DFT results

| compound | case | theory | remark | result |
|---|---|---|---|---|
| amorphous Al2O3 with 7.2 OH/nm² | reaction O-H* + HfCl4 → O-HfCl3* + HCl, 1.11 nm² periodic slab model | rev-vdW-DF2//r²SCAN+rVV10 | r2SCAN+rVV10 missed its lab check on barriers; one patch of a glass that a learned potential made; other bonds change too; the saddle may be that of another motion; the slab has a lower form | transition-state energy (relative to the separated reactants) -1.32 eV |
| freestanding HfO2 membrane with (001) faces and 6 cation layers, derived from the polar oIII polymorph (Pca2_1) | polar c axis, 1×2 supercell, 1 F⁻ adsorbed on the positive surface and as many O replaced by F on the negative surface per 52 Å² cell | LDA on r²SCAN+rVV10 geometries | not checked against measurements | energy of the crystal that it was cut from relative to the bulk monoclinic (P21/c) phase 48.6 meV per cation; vacuum level at the polarization's positive face minus that at its negative face -0.25 eV |
| gaseous VOF⁺ | doublet, cation of: fluorooxovanadium | ωB97X-D3(BJ) | - | V-O distance 1.513 Å; V-F distance 1.708 Å; F-V-O angle 117 degrees |
| Ta_Ti defect 4.5 Å below the Ti(0001) surface | - | BEEF-vdW on rescaled rev-vdW-DF2 geometries | the same calculation in rev-vdW-DF2 missed its lab check on pure metals; magnetic, but relaxed without spin | substitution energy (Ta taken from solid Ta, Ti returned to solid Ti) 0.31 eV |